{"formula": "4H-silicon carbide", "case": "Fe-on-C substitution, 4H, C(k) site, q = +1, 1 unpaired electron, off-site Fe resembling an interstitial next to a vacancy, phonon scattering by free carriers neglected, 1e20 defects/cm³, orientationally averaged", "xc": "r²SCAN + T-matrix and Boltzmann transport", "remark": "this method missed its lab check on dopants that give free carriers; the defect's scattering is probably a little low; leaves out scattering by the defect's spin or reorientation; may not be converged in the phonon mesh", "LTC at 300 K with a 20 nm boundary MFP [W/(m K)]": 22.0, "LTC at 300 K with a 100 nm boundary MFP [W/(m K)]": 40.9, "LTC at 300 K with a 1000 nm boundary MFP [W/(m K)]": 64.6}
{"formula": "wurtzite GaN", "sg": "P63mc", "case": "Mn on Ga's site, charge +2, 2 unpaired electrons, no free-carrier scattering, averaged over directions", "xc": "r²SCAN + T-matrix and Boltzmann transport", "remark": "this method missed its lab check on dopants that give free carriers; the defect's scattering is probably a little low; leaves out scattering by the defect's spin or reorientation; the change in the bonds probably reaches beyond the atoms calculated", "κ_L at 300 K with 1 × 10¹⁷ defects/cm³ [W/(m K)]": 240, "phononic thermal conductivity at 300 K with 1 × 10¹⁸ defects per cubic centimeter [W/(m K)]": 238, "lattice thermal conductivity at 300 K for a defect concentration of 1 × 10¹⁹ cm⁻³ [W/(m K)]": 220, "lattice thermal conductivity at 300 K for a defect concentration of 1 × 10²⁰ cm⁻³ [W/(m K)]": 157, "phononic thermal conductivity at 300 K with 1 × 10²¹ defects per cubic centimetre [W/(m K)]": 82.0}
{"formula": "AlSb (aluminum antimonide)", "case": "Ge-on-Al substitution, q = -1, Ge displaced from the lattice site on relaxation, similar to a vacancy–interstitial complex, without phonon–carrier scattering", "xc": "PBEsol (partly with r²SCAN force constants) + T-matrix and Boltzmann transport", "remark": "the same calculation in r2SCAN missed its lab check on dopants that give free carriers; the defect's scattering is probably a little low; from a small supercell, whose images affect the defect strongly", "κ_L at 300 K with 1 × 10¹⁷ defects/cm³ [W/(m K)]": 40.6, "phononic thermal conductivity at 300 K with 1 × 10¹⁸ defects per cubic centimeter [W/(m K)]": 39.1, "lattice thermal conductivity at 300 K for a defect concentration of 1 × 10¹⁹ cm⁻³ [W/(m K)]": 30.7, "lattice thermal conductivity at 300 K for a defect concentration of 1 × 10²⁰ cm⁻³ [W/(m K)]": 15.2, "phononic thermal conductivity at 300 K with 1 × 10²¹ defects per cubic centimetre [W/(m K)]": 5.85}
{"formula": "AlN (aluminum nitride)", "case": "Ru-on-Al substitution, 1 × 10^20 defects per cm^3, each with charge -2 and 3 unpaired electrons, no phonon scattering by free carriers", "xc": "HSE06 (partly with r²SCAN force constants) + T-matrix and Boltzmann transport", "remark": "the same calculation in r2SCAN missed its lab check on dopants that give free carriers; the defect's scattering is probably a little low; leaves out scattering by the defect's spin or reorientation", "κ_L (⊥ c, 300 K) [W/(m K)]": 110, "lattice contribution to the thermal conductivity in the c direction at 300 K [W/(m K)]": 111}
{"formula": "ZnInGaO4", "sg": "R3m", "case": "S on O's site, ordered model, (1 Ga + 3 Zn)-coordinated O site, neutral, 1e20 defects/cm³", "xc": "r²SCAN + T-matrix and Boltzmann transport", "remark": "this method missed its lab check; the real, disordered material conducts heat much less well", "lattice contribution to the thermal conductivity in the c direction at 300 K [W/(m K)]": 16.1}
{"formula": "beta-Ga2O3", "sg": "C2/m", "case": "C on O's site, threefold (two tetrahedral Ga neighbors) O site, charge -1, 1 unpaired electron, no free-carrier scattering, 1e20 defects/cm³, averaged over directions", "xc": "PBEsol (partly with r²SCAN force constants) + T-matrix and Boltzmann transport", "remark": "the same calculation in r2SCAN missed its lab check on dopants that give free carriers; leaves out scattering by the defect's spin or reorientation", "lattice thermal conductivity at 300 K with defect scattering from the mass difference only [W/(m K)]": 16.9}
{"formula": "MgO (magnesium oxide)", "case": "Re-on-Mg substitution, 1 × 10^20 defects per cm^3, each with charge +2 and 3 unpaired electrons, no phonon scattering by free carriers", "xc": "HSE06 (partly with r²SCAN force constants) + T-matrix and Boltzmann transport", "remark": "the same calculation in r2SCAN missed its lab check on dopants that give free carriers; the defect's scattering is probably a little low; leaves out scattering by the defect's spin or reorientation", "κ_lat at 300 K with the defect modeled as a pure force-constant perturbation [W/(m K)]": 48.7}
{"formula": "β-silicon nitride", "case": "Sr-on-Si substitution, 1E20 defects/cm3 of charge -2, Sr shifted off its lattice site (interstitial-like, adjacent vacancy), no phonon scattering by carriers, direction-averaged", "xc": "PBEsol (partly with r²SCAN force constants) + T-matrix and Boltzmann transport", "remark": "the same calculation in r2SCAN missed its lab check on dopants that give free carriers; the defect's scattering is probably a little low; this method makes the pure crystal's conductivity far too high", "κ_lat at 300 K with the defect modeled as a pure force-constant perturbation [W/(m K)]": 64.2}